DFT results

formula	symmetry	case	functional	remark	result
Ni vacancy on Ni/Si-terminated δ-Ni2Si(101)	-	ideal bulk truncation, energetically most favorable termination	PBEsol + transition-state theory with r²SCAN vibrations	the same calculation in r2SCAN missed its lab check on pure metals' adatoms	decimal logarithm of the defect diffusivity in cm²/s for surface migration across [010] at 300 °C -15.0; log₁₀ δD (surface mass transport, cm³/s, 100 °C, across [010], stoichiometric) -36.8; log₁₀ δD (surface mass transport, cm³/s, 300 °C, across [010], stoichiometric) -26.8; log₁₀ δD (surface mass transport, cm³/s, 400 °C, across [010], stoichiometric) -24.0
cubic Al3Lu	Pm-3m, No. 221	substitutional Al on the Lu sublattice paired with a single Lu vacancy	r²SCAN + transition-state theory with r²SCAN vibrations	this method missed its lab check on diffusion in compounds; a lower path may exist	log10 of the defect diffusion coefficient in cm²/s at 300 °C -32.1
Si vacancy on the Si/Zr-terminated (111) surface of CrB-type ZrSi	-	ideal bulk truncation, energetically most favorable termination	r²SCAN + transition-state theory with r²SCAN vibrations	this method missed its lab check on pure metals' adatoms; uses lower magnetic states in which it wasn't relaxed	log10 of the defect diffusion coefficient along [1-10] in cm²/s at 300 °C -28.9; log10(δD_s / cm³ s⁻¹) at 100 °C along [1-10], stoichiometric crystal -80.7; log10(δD_s / cm³ s⁻¹) at 300 °C along [1-10], stoichiometric crystal -55.5; log10(δD_s / cm³ s⁻¹) at 400 °C along [1-10], stoichiometric crystal -48.6
orthorhombic SiTi	Pnma, No. 62	silicon vacancy (V(Si))	PBEsol + transition-state theory with r²SCAN vibrations	the same calculation in r2SCAN missed its lab check on diffusion in compounds	base-10 logarithm of the a-axis defect diffusivity in cm²/s at 300 °C -25.4
tetragonal Mo5Si3	I4/mcm, No. 140	V_Mo-V_Si divacancy	PBEsol + transition-state theory with r²SCAN vibrations	the same calculation in r2SCAN missed its lab check on diffusion in compounds; a lower path may exist	log₁₀ of the defect's own diffusivity parallel to c (cm²/s, not multiplied by defect concentration) at 300 °C -18.4
orthorhombic PdSi	Pnma, No. 62	palladium interstitial (Pd(i))	PBEsol + transition-state theory with r²SCAN vibrations	the same calculation in r2SCAN missed its lab check on diffusion in compounds	base-10 logarithm of the a-axis defect diffusivity in cm²/s at 300 °C -15.5
Ni5Al3	Cmmm	Al on Ni's site paired with one Ni vacancy, with the a axis shorter than b	RPBE + transition-state theory with r²SCAN vibrations	the same calculation in r2SCAN missed its lab check on diffusion in compounds; a lower path may exist	base-10 logarithm of the a-axis defect diffusivity in cm²/s at 300 °C -19.0
lone iridium atom adsorbed on the (311) plane of its own fcc crystal (Ir)	-	unreconstructed surface	RPBE + transition-state theory with r²SCAN vibrations	the same calculation in r2SCAN missed its lab check	log10 of the defect diffusion coefficient along [0-11] in cm²/s at 300 °C -10.6; log10 of the surface mass-transport diffusivity δD (cm³/s) at 100 °C along [0-11] -29.0; log10 of the surface mass-transport diffusivity δD (cm³/s) at 300 °C along [0-11] -22.5; log10 of the surface mass-transport diffusivity δD (cm³/s) at 400 °C along [0-11] -20.7
single rhodium atom adsorbed on the Rh/Si-terminated (100) facet of RhSi in the B20 structure	-	ideal bulk truncation, energetically most favorable termination	r²SCAN + transition-state theory with r²SCAN vibrations	this method missed its lab check on pure metals' adatoms; a lower path may exist	log₁₀ D_defect (cm²/s, 300 °C, slower of two orthogonal surface axes) -16.0; base-10 logarithm of the surface mass diffusivity δD in cm³/s for the stoichiometric crystal at 100 °C, along the slower of two orthogonal in-plane directions -47.7; base-10 logarithm of the surface mass diffusivity δD in cm³/s for the stoichiometric crystal at 300 °C, along the slower of two orthogonal in-plane directions -34.6; base-10 logarithm of the surface mass diffusivity δD in cm³/s for the stoichiometric crystal at 400 °C, along the slower of two orthogonal in-plane directions -31.0
Al3Y	P63/mmc	Y on Al's site paired with one Al vacancy	RPBE + transition-state theory with r²SCAN vibrations	the same calculation in r2SCAN missed its lab check on diffusion in compounds	log10 of the basal-plane defect diffusion coefficient in cm²/s at 300 °C -20.4
single vacancy at the (110) surface of face-centered cubic aluminum	-	unreconstructed surface	PBEsol + transition-state theory with r²SCAN vibrations	the same calculation in r2SCAN missed its lab check on pure metals' adatoms; this ideal face wouldn't be stable in equilibrium	decimal logarithm of the defect diffusivity in cm²/s for surface migration across [-110] at 300 °C -6.1
the Al vacancy on Al-terminated L12 Al3Sc(210)	-	ideal cut, lowest-energy termination	RPBE + transition-state theory with r²SCAN vibrations	the same calculation in r2SCAN missed its lab check on pure metals' adatoms; its lowest form is 2 × Al vacancy plus Al adatom; a lower form of the defect may exist; uses lower magnetic states in which it wasn't relaxed; this ideal face wouldn't be stable in equilibrium	log10 of the defect diffusion coefficient along [001] in cm²/s at 300 °C -6.4